Calculated properties

formula; symmetry; case; theory; result
Hf2CrN3; Immm; +1.5% biaxial strain in the (001) plane; r2SCAN+rVV10; "D(E) averaged from about 0.2 eV below to about 0.2 eV above EF 0.245 states/eV per atom; spin polarization near the Fermi level -10.97 %; highest spin magnetic moment among all atomic sites 2.730 Bohr magnetons"
MnP-type NiSi; -; -2% uniaxial strain along [001]; r2SCAN meta-GGA; "D(E) averaged from about 0.2 eV below to about 0.2 eV above EF 0.234 states/eV per atom; energy relative to the unstrained structure 2.161 meV/atom; σ_uniaxial (tensile > 0) -3.102 GPa"
alpha-Sn; -; -1% uniaxial strain along [110]; DFT-LDA; D(E) averaged from about 0.2 eV below to about 0.2 eV above EF 0.087 states/eV per atom
Ca2AgSn; P4/mmm; -; r2SCAN meta-GGA; "D(E) averaged from about 0.2 eV below to about 0.2 eV above EF 0.413 states/eV per atom; Drude plasma energy ħω_p averaged over directions 5.471 eV; in-plane Drude plasma frequency 6.272 eV; Drude plasma frequency for light polarized along c 3.337 eV; (ρλ)_avg over directions 15.09 10⁻¹⁶ Ω m²; (ρλ)_ab 11.43 10⁻¹⁶ Ω m²"
ZrRh2Li; P4/mmm; -; DFT (PBEsol); "D(E) averaged from about 0.2 eV below to about 0.2 eV above EF 0.440 states/eV per atom; average vF 5.101 10⁵ m/s; GH 63.38 GPa; VRH Young's modulus 167.4 GPa; elastic modulus C11 216.2 GPa; elastic modulus C12 106.1 GPa"
Y2Ni2Si; Immm; on the lattice of Sc2Ni2Si; DFT-LDA; D(E) averaged from about 0.2 eV below to about 0.2 eV above EF 0.627 states/eV per atom
TiAs; P63/mmc; -; HSE03; D(E) averaged from about 0.2 eV below to about 0.2 eV above EF 0.352 states/eV per atom
La2AsO2; I4/mmm; -; WC; D(E) averaged from about 0.2 eV below to about 0.2 eV above EF 0.215 states/eV per atom
NbMoSi2; P3m1; -; HSE12s; D(E) averaged from about 0.2 eV below to about 0.2 eV above EF 0.375 states/eV per atom
TiAu2Zn; Fm-3m; -; r2SCAN meta-GGA; "D(E) averaged from about 0.2 eV below to about 0.2 eV above EF 0.522 states/eV per atom; average vF 5.133 10⁵ m/s; Drude plasma energy ħω_p averaged over directions 4.947 eV; (ρλ)_avg over directions 11.56 10⁻¹⁶ Ω m²"
TiZnSi; Cmcm; -; HSE12; D(E) averaged from about 0.2 eV below to about 0.2 eV above EF 0.400 states/eV per atom
Sn4GeSi3; R3m; +6.75% shear strain between [1-100] and [0001]; r2SCAN meta-GGA; "D(E) averaged from about 0.2 eV below to about 0.2 eV above EF 0.171 states/eV per atom; energy relative to the unstrained structure 11.66 meV/atom; shear stress component 2.065 GPa"